With vdW-DF3-opt2, we obtain for Li₂PbF₆ (space group P3̄1m, trigonal) a computed band gap of 3.11 eV.